Calculated properties

formula; symmetry; functional; lowest q = 0 optical phonon frequency ν_opt (minus sign if imaginary) [1/cm]
YInAl2N4; I-4; HSE06; 172.1
Au4InSn3; Pmm2; r²SCAN; 33.44
NiRh2; I4/mmm; PET-OMat-S (machine-learned potential); 152.9
SrRhZn; P6̄m2; vdW-DF; 101.0